| Formula | Case | Functional | Distance between the central Si and the leaving P [Å] | Unsigned wavenumber of the imaginary mode [cm^-1] |
|---|---|---|---|---|
| the second transition state in the aqueous oxidation of the Si-P bond of SiH2(OH)-PH2 (a cluster model of phosphorus-doped silicon) by H2O2 with NH3 | 3 further explicit waters, etchant at 1 mol/L, its parts already together, multistep oxidation; at this point: P-O forms, Si-P breaks, O-O breaks and H transfer | B3LYP-D4/C-PCM | 2.459 | 307 |